Within r²SCAN, CuFeMn2N (111) (P4/mmm, no. 123) is found to have a surface formation energy of 1.9 J m⁻². Within r2SCAN+rVV10, OsTh3H4O4 (102) (P4/mmm, no. 123) (remark: perhaps lowered by a distortion) is found to have a surface formation energy of 1.2 J m⁻². MnLiP (001) (P4/nmm, no. 129) was studied in r²SCAN (remark: may be polar), where its surface formation energy equals 1.4 J m⁻². Within r2SCAN+rVV10, VCs8As14O3F (001) (P1, no. 1) (remark: perhaps lowered by a distortion) is found to have a surface formation energy of 0.2 J m⁻². Within r²SCAN, CoFe2Sb3 (10-10) (P63/mmc, no. 194) is found to have a surface formation energy of 1.0 J m⁻². Within r²SCAN, Cu2TbAg6K5F32 (10-1) (P2, no. 3) is found to have a surface formation energy of 0.3 J m⁻². PdCr4 (001) (I4/mmm, no. 139) was studied in r2SCAN+rVV10, where its surface formation energy equals 2.1 J m⁻². AlIn2FeO6 (0001) (P-6m2, no. 187) was studied in r2SCAN+U (remark: may be polar), where its surface formation energy equals 1.6 J m⁻².